Within HSE06 at r2SCAN's lattice, interstitial F in bixbyite In2O3 [Ia-3] (charge -1, C3 symmetry) is found to have a mean distance from F to 3 In neighbours (for the defect's F, 80-site cell, one k-point) of 2.216 Å.